Computed values

We ran DFT (r2SCAN) on H bound to the Zr vacancy in zirconium diboride (ZrB2) (P6/mmm) (H next to 1 B) and found that its minimum H-B distance is 1.32 angstrom, its separation between H and the nearest non-vacant B site of the ideal lattice is 1.37 angstrom and its off-centre distance of H from the nearest Zr vacancy site is 1.5 angstrom. We ran DFT (PBEsol) on the tetragonal (P42/nmc) phase of HfO2 doped with Mg on 3.12% of cation sites, with 1.56% of the O sites vacant for charge compensation (clamped to the polar phase's (001) plane at -2% biaxial strain, in its own lowest orientation, one quasi-random Hf31MgO63 cell) (remark: not checked against measurements; the tetragonal cell is distorted, and is tetragonal only on average; the cell is held, and may deform if free) and found that its average ion-clamped dielectric constant ε∞ is 5.09. We ran r2SCAN+rVV10 on the band of the torsion of OH bonded to Hf (mixed with the Hf-O stretch of OH bonded to Hf; one mode per cell) at the reacting site before the step OH* + EtSH → SEt* + H2O on OH-covered monoclinic HfO2(-111) (2.3 terminal OH nm⁻², 2.3 bridging OH nm⁻²) (1.3 nm² cell) (remark: not checked against measurements) and found that its absolute IR intensity A per cell (E-field perpendicular to the surface) is 62 km/mol. When one Ne atom in low-density a-SiO2 (at one cell's lowest site, centred 2.91 Å from the nearest atom of the undisturbed glass, closest contact Ne to O 2.93 Å, at rest) is calculated with r2SCAN+rVV10 (remark: the glass is a bond-switching model), the Ne Bader charge is -0.02 e, the maximum displacement magnitude among the glass matrix atoms is 0.03 angstrom and the host strain energy is 0.00 eV. We ran DFT (r2SCAN) on an N vacancy near the interface of Al2O3 on GaN(0001) (1.5 Å into the GaN from interface 1, the Ga face, (0001), of GaN against Al2O3, at a site bonded to 4 Ga) (remark: one site in one model; a metastable level in HSE06; the defect moves or rebonds away from this site; includes a wider rearrangement of the stack; the same calculation in HSE06 missed its lab check) and found that its (+2/+1) charge transition level above the VBM of GaN is 0.40 eV. We ran r2SCAN-D4//ωB97X-D3(BJ) on the gas-phase dissociative ionization e⁻ + PMe2(NHMe) → PMe(NHMe)⁺ + CH3 + 2 e⁻ (remark: not checked against measurements) and found that its thermochemical reaction threshold ΔE(0 K) is 9.16 eV. We ran RPBE on interstitial O at the (114)[1-10] symmetric tilt grain boundary in C11b WSi2 (one solute atom per 0.82 nm²) (remark: not checked against measurements) and found that its Rice-Wang change in work of separation per solute atom, solute at its most stable site on either fracture surface (negative if embrittling) is -2.28 eV. We ran HSE06 + Boltzmann transport with a constant mean free path on YNiSi (Pnma) (r2SCAN structure, axes b < a < c) (remark: the same calculation in r2SCAN missed its lab check; so anisotropic that a polycrystal's value can lie far from the mean) and found that its Hall carrier density at 295 K from the absolute value of the average Hall coefficient is 2.91 ×10²² cm⁻³ and its Hall mobility at 295 K divided by the mean free path in nm is 1.38 cm² V⁻¹ s⁻¹. We ran DFT (r2SCAN) on Al-terminated fluorite AuAl2(111) with a flat, clean surface (cut with its top layer 0.87 Å above the next (Au) layer, primitive surface cell) and found that its Δd12/d12 is -22.6 %. When AlHCp adsorbed on Al-terminated γ-TiAl(110) is calculated with rev-vdW-DF2 (remark: this method missed its lab check), the E_f [reference phases: Al(s), CH4(g), H2(g)] is 4.58 eV. We ran B3LYP-D4/C-PCM on the intermediate in the aqueous cleavage of the B-O bond of B(OH)2-OSi(OH)3 (a cluster model of borosilicate glass) by F⁻ (3 further explicit waters, etchant at 1 mol/L, associative path; at this point: adduct) and found that its length of the B–O bond to the leaving group is 1.452 angstrom, its interatomic distance between B and F in the new bond is 1.446 angstrom and its entering group–reaction centre–leaving group bond angle is 108 °. When the Σ3 (110) twist grain boundary in rock-salt MgO is calculated with DFT (PBEsol) (remark: from thin grains and few k-points, so it can be tenths of an eV off; the two grains' band edges are offset, which narrows the gap), the calculated band gap is 2.98 eV.